DFT results

formula & system & method & remark & surface stress f$_{xx}$ (x along the 5.08 Å cell edge, tensile > 0) [N/m] & surface stress in the in-plane direction orthogonal to the 5.08 Å edge of the surface cell (positive values tensile) [N/m] & magnitude of the surface shear stress along the 5.08 Å cell edge [N/m] \\
\hline
free-standing (100) slab of antipolar orthorhombic (Pbca) ZrO$_{2}$ with 6 cation layers & indexed on a 10.1 × 5.3 × 5.1 Å cell, with 1 × (O replaced by 2 F) on each face per 27 Å² cell & r2SCAN+rVV10 & not checked against measurements & -1.35 & 0.56 & 0.01 \\